First-principles data

We ran PBEsol on the (001) surface of Nb4Pt (space group C2/m) (8.2 Å film) and found that its surface energy γ is 2.58 J m-2.

We ran r2SCAN on Mg4In3(0001) (space group P6_3/m) (5.3 Å film) and found that its surface energy γ is 0.50 J m-2.

When Zr2Ti3RuN6(0 1 0) (space group C2/m) (9.2 Å film) is calculated with vdW-DF-C09 (remark: doubtful: it includes the strain energy of another functional's geometry), the surface energy γ is 2.90 J m-2.

When Ga2Al3N5(0 1 0) (space group C2/m) (8.2 Å film) is calculated with r2SCAN+D3(BJ)-ATM, the surface energy γ is 1.56 J m-2.